crystal; symmetry; case; functional; lowest ω_opt(Γ) (< 0 if imaginary) [1/cm]
Pb4SnTe5; R-3m; -3% biaxial strain in the (0001) plane, other dimensions held; MACE-MPA-0 (machine-learned potential); 33.32